Calculated properties

r2SCAN predicts that B on N's site next to interstitial H in h-BN (P63/mmc) (at the measured lattice, charge 0, Cs symmetry) has a minimum H-B bond distance at the defect site of 1.233 angstrom and a total spin magnetic moment of 1 μ_B.